DFT results

crystal	system	method	remark	vertical photoluminescence energy for hole capture at charge +2 [eV]	vertical optical ionization energy, hole to the valence band, initial charge state +3 [eV]
baddeleyite-type HfO2	Te at the O position, at the O site with 4 Hf neighbors (average distance 2.20 Å), spin moment 1 μB in the +3 charge state and 0 μB in the +2 charge state, with the +2 charge state in a metastable structure	HSE06	it has rearranged away from the named sites; one charge is never the lowest (negative U); the host also self-traps holes; such energies were too low in their lab check	1.20	3.71